Computed values

| Crystal | Space group | System | Method | Computed band gap [eV] |
|---|---|---|---|---|
| BeZn2S3 (010) | Imm2, orthorhombic | 16.5 Å thick film | GGA-PBEsol | 2.75 |
| ScNiAl2 | - | (001)-oriented film, thickness ~13 Å, Sn replacing the outermost Al atoms | HSE06 hybrid DFT | 0.00 |